CdZnS2 (I-4m2, No. 119), tellurium dopant on a sulfur site (Te(S)) (next to 2 Cd and 2 Zn), on 1 of 16 sublattice sites
functional: HSE06 hybrid DFT
computed widest gap near the Fermi level: 2.019 eV
computed gap between filled and empty levels: 2.019 eV

Co5Cu2Al7 (P4/mmm)
functional: DFT (PBEsol)
energy of formation: -0.51 eV/atom

palmierite-type Ba3V2O8
functional: HSE06 hybrid DFT
energy of formation: -3.02 eV/atom

Zr3Pd3GeSi2 (Imm2)
functional: GLLB-SC
hole mass (harmonic mean over directions): 0.505 m_e

IrAl5 (I4/mcm, No. 140), neutral iridium vacancy (V(Ir)), Al-rich case, periodic cell with 48 atoms
functional: HSE06 hybrid DFT
remark: doubtful: it includes the strain energy of another functional's geometry
defect formation energy: 1.56 eV

V3B2 (P4/mbm, No. 127), lanthanum dopant on a vanadium site (La(V)) (12-fold site), on 1 of 18 sublattice sites
functional: DFT (PBEsol)
substitution energy: 6.04 eV

CaCo3B2 (P6/mmm, No. 191), lanthanum dopant on a calcium site (La(Ca)), on 1 of 6 sublattice sites
functional: TM
density of states within about 0.4 eV of the Fermi level: 0.447 states/eV per atom

Ba4As2S (Fd-3m)
functional: HLE17
hole mass (harmonic mean over directions): 2.308 m_e

Ca3PBrCl2 (P4/mmm, No. 123)
functional: HSE06 hybrid DFT
shear modulus (Hill average): 27.53 GPa
Young's modulus (Hill average): 67.45 GPa
energy of mixing from Ca3PBr3 and Ca3PCl3 in the Pm-3m structure: 4.102 meV/atom
Poisson's ratio (Hill average): 0.225
longitudinal speed of sound in a polycrystal: 5.443 km/s
transverse speed of sound in a polycrystal: 3.243 km/s

Ga3AlP3Sb (R3m)
functional: HSE06 hybrid DFT
computed smallest direct gap: 0.500 eV

Ba3LaSn2O9 (P-3m1, No. 164), gallium dopant on a tin site (Ga(Sn)), on 1 of 4 sublattice sites
functional: r2SCAN meta-GGA
lattice constant a: 6.006 Å
lattice constant c: 7.487 Å
mean distance from the doped site to its 6 nearest neighbours: 2.001 Å
change in volume per atom: -1.861 %

MnRhCoSi (F-43m, No. 216), (110) face, 6.1 Å thick film
functional: r2SCAN meta-GGA
net moment: 1.30 μB/atom

LaCoGe2 (Cmcm, No. 63)
functional: DFT-LDA
density of states within about 0.2 eV of the Fermi level: 0.598 states/eV per atom

MoSe3 (Cmcm, No. 63)
functional: r2SCAN+rVV10
energy of formation: -0.08 eV/atom

Ta3CrC4 (P4/mmm, No. 123), iron dopant on a chromium site (Fe(Cr)), on 1 of 4 sublattice sites
functional: DFT (PBEsol)
substitution energy: 1.01 eV

CsKAl2Te4 (C2, No. 5)
functional: r2SCAN meta-GGA
elastic Debye temperature: 112.1 K

TaS2 (Cm, No. 8)
functional: rev-vdW-DF2
computed band gap: 0.00 eV

Sr4Au4BiSb (P4/m, No. 83)
functional: HSE06 hybrid DFT
computed band gap: 0.00 eV

HfTiTa2Ge2 (I4mm, No. 107), niobium dopant on a tantalum site (Nb(Ta)), on 1 of 10 sublattice sites
functional: HSE06 hybrid DFT
density of states within about 0.4 eV of the Fermi level: 0.383 states/eV per atom

CuInSn2 (P4/mmm), (110) surface, 4.5 Å film
functional: r2SCAN+SOC
remark: doubtful
density of states within about 0.2 eV of the Fermi level: 0.551 states/eV per atom

Pt6Cu5As (Immm, No. 71), (001) face, 11.8 Å thick film
functional: DFT (PBEsol)
work function: 5.24 eV

MgSc2Au2 (P4/mbm, No. 127), (100) face, 11.5 Å thick film
functional: BLYP
remark: doubtful: it includes the strain energy of another functional's geometry
surface energy: 1.28 J/m2

BaSnO2 (Pmmn, No. 59)
functional: r2SCAN meta-GGA
remark: doubtful
mean electron mass: 0.95 m_e

Ba2Zn2SiSn (P-6m2, No. 187), (11-20) face, 4.5 Å thick film
functional: r2SCAN meta-GGA
electron affinity: 2.38 eV